DFT results

## ZrNbTa<sub>2</sub>Si<sub>2</sub> in No. 38, at 6 GPa
SCAN results
density of states within about 0.2 eV of the Fermi level: 0.636 states/eV per atom

## CdBr<sub>2</sub>, 2D form, -0.75% biaxial strain in its plane
PBE results
remark: without LO-TO splitting
highest zone-center phonon frequency: 173 cm-1

## ZrSi<sub>2</sub>O<sub>6</sub> in No. 5
PBEsol results
lattice constant a: 9.906 Å
lattice constant b: 4.895 Å
lattice constant c: 5.791 Å
density: 2.881 g/cm³
mean distance to the nearest neighbour: 1.668 Å
β of the conventional cell: 92.36 °

## KMoS<sub>2</sub> in No. 2, +2% uniaxial strain along [100], other dimensions held
PBEsol results
mean electron effective mass: 0.58 m_e